HSE06-D3(BJ)//r²SCAN+rVV10 gives the ligand transfer F* + BI3 → I* + BFI2, which hands I to a top Si atom (originally bonded to 3 O and 1 F) on α-cristobalite SiO2(101) with 4.9 F per nm² (1.63 nm² cell) (remark: not checked against measurements) an adsorption energy before reaction (negative if bound) of -0.54 eV, a reaction energy from the separated reactants to the separated products of -0.13 eV, an E(adsorbed products) − E(separated reactants) of -0.60 eV and an energy of the desorbed gaseous product relative to its adsorbed state of 0.48 eV.
RPBE//r²SCAN+rVV10 predicts that the reaction Ge-H* + Zr(NMe2)4 → Ge-Zr(NMe2)3* + HNMe2 (ligand exchange on a hydrogen-ended surface) on H-terminated Ge(100)-(2×1) with one H per dimer atom (lateral cell area of 1.28 nm²) (remark: not checked against measurements) has an adsorption energy before reaction (negative if bound) of 0.68 eV, a reaction energy from separated reactants to separated products of 0.18 eV, a reaction energy excluding product desorption (separated reactants to adsorbed products) of 0.60 eV and an energy needed to release the adsorbed product into the gas phase of -0.42 eV.
RPBE//r²SCAN+rVV10 predicts that the reaction N-Ta(NH2)(NMe2)3* + NH3 → N-Ta(NH2)2(NMe2)2* + HNMe2 (co-reactant's ligand exchange; following N-H* + Ta(NMe2)5 → N-Ta(NMe2)4* + HNMe2 and then N-Ta(NMe2)4* + NH3 → N-Ta(NH2)(NMe2)3* + HNMe2; the grafted Ta is bonded to one NH of the surface) on (0001) surface of β-Si3N4 covered with NH2 (6.0 nm⁻²) and NH (6.0 nm⁻²) (lateral cell size 1.50 nm²) (remark: not checked against measurements) has a reactant adsorption energy (negative if bound) of 0.18 eV, a reaction energy from separated reactants to separated products of -0.40 eV, a reaction energy ΔE at the best site sampled, with reactants and products at infinite separation of -0.53 eV, an energy change on going from infinitely separated reactants to surface-bound products, before any desorb of 0.86 eV and an energy change on desorption of the product molecule (adsorbed → gas) of -1.26 eV.
rev-vdW-DF2//r²SCAN+rVV10 predicts that the etch step (*Si)3Si(OH) + HBr(g) → (*Si)3SiBr + H2O(g) (HBr replacing OH) on slab of Si(111) in which every first-layer atom is bonded to one OH (1.15 nm² slab model) (remark: not checked against measurements; a proton is already shared or passed in the adsorbed state) has a reactant adsorption energy (negative if bound) of -0.65 eV.